NbAsF (space group Cmmm) / GGA-PBEsol / density of electronic states g(E) within roughly 0.2 eV on either side of the Fermi level: 0.574 states/eV per atom
ordered In1.5Ga1.5N2As (space group Cm), biaxial ε_∥ = +3%, (001) plane / GGA-PBE / density of electronic states g(E) within roughly 0.4 eV on either side of the Fermi level: 0.085 states/eV per atom
ScGa2AlO6 (space group R3) / SevenNet-l3i5 (machine-learned potential) / wavenumber of the lowest-lying optical phonon at the Brillouin zone centre (negative if imaginary): 170.4 cm⁻¹
CaSO4 (space group F-43m), +2% axial strain in the [111] direction / r²SCAN / m_e*: 0.71 m_0
Ti2SeS (space group Imm2), -1.5% biaxial strain in the (100) plane / GFN1-xTB (tight binding) / cell volume per atom: 16.5 A^3/atom
MnFe2Pt4Ni5 (space group Pmm2), (100) biaxial strain, ε_∥ = +2%, ε_⊥ = 0 / LDA / density of electronic states g(E) within roughly 0.4 eV on either side of the Fermi level: 1.002 states/eV per atom / spin polarisation near the Fermi level: -25.99 % / maximum atom-resolved spin moment: 3.293 Bohr magnetons / mean in-plane stress σ_∥ (positive = tensile): 9.607 GPa
Sr2ZrSnO6 (space group I4/m), -2% biaxial strain in the (110) plane / GGA-PBE (remark: doubtful) / m_e*: 0.49 m_0
SnGeSiSe6 (space group P2), -0.8% biaxial strain in the (100) plane / GGA-PBEsol / elastic strain energy: 0.492 meV atom⁻¹ / mean in-plane stress σ_∥ (positive = tensile): -0.267 GPa
Ge3Si2C3 (space group P3m1) / r²SCAN (remark: doubtful: it includes the strain energy of another functional's geometry) / enthalpy of formation: 0.43 eV/atom
ordered Hf0.75Zr0.25N (space group Cmmm) / PET-OMat-S (machine-learned potential) / enthalpy of formation: -1.81 eV/atom
willemite-II Si3N4 (space group I-43d), biaxial ε_∥ = +3%, (111) plane / GFN1-xTB (tight binding) / elastic strain energy: 24.46 meV atom⁻¹ / mean in-plane stress σ_∥ (positive = tensile): 12.14 GPa
ordered W0.75Mo0.25Se2 (space group Pmm2), +3% uniaxial deformation along [010], cell otherwise fixed / PBE+D3(BJ) / hole effective mass (harmonic mean over directions): 0.989 m_0 / elastic strain energy: 2.892 meV atom⁻¹ / uniaxial stress (+ tensile, − compressive): 1.522 GPa
Nb3HfO8 (space group C222) / BLYP (remark: doubtful: it includes the strain energy of another functional's geometry) / enthalpy of formation: -2.79 eV/atom
Pt6TiSi2 (space group P-6), biaxial ε_∥ = -3%, (0001) plane / rSCAN / density of electronic states g(E) within roughly 0.2 eV on either side of the Fermi level: 0.216 states/eV per atom / elastic strain energy: 17.65 meV atom⁻¹ / mean in-plane stress σ_∥ (positive = tensile): -6.236 GPa
Cs3Mn2F9 (space group P63/mmc) / PBE+U / enthalpy of formation: -2.89 eV/atom
Li2NbAsO6 (space group R3) / PET-OMat-S+D3(BJ) (machine-learned potential) / cell volume per atom: 10.3 A^3/atom
ordered Sc0.5In0.5N (space group R-3m) / GGA-PBEsol / wavenumber of the lowest-lying optical phonon at the Brillouin zone centre (negative if imaginary): 133.3 cm⁻¹ / average high-frequency dielectric constant: 9.110
PtNiCu2Al4 (space group Pmmm) / GGA-PBEsol / cell volume per atom: 13.0 A^3/atom
ordered In0.5GaAl0.5O3 (space group R3), ordered R3 structure with 23% unlike-atom pairs / MACE-MPA-0+D3(BJ) (machine-learned potential) / ΔE relative to the R3 ordered structure (54% unlike pairs): 4.868 meV atom⁻¹
ScCu3Ga2O6 (space group C2/m) / r²SCAN / cell volume per atom: 11.5 A^3/atom
ordered Ga1.5Al0.5NAs (space group Cmm2), biaxial ε_∥ = -2%, (001) plane / MACE-MPA-0 (machine-learned potential) (remark: doubtful: it relaxed to a cell whose proportions differ from the given one's by over 8%) / cell volume per atom: 16.3 A^3/atom
ordered Sn0.5Ge0.5S0.5Se1.5, two-dimensional crystal / LDA (remark: doubtful) / ionization energy: 5.98 eV
ScTlSe2 (space group R-3m) / GGA-PBEsol / calculated band gap E_g: 0.33 eV
MgZnSe2 (space group R3m) / GW (G0W0 from PBEsol) / calculated band gap E_g: 2.98 eV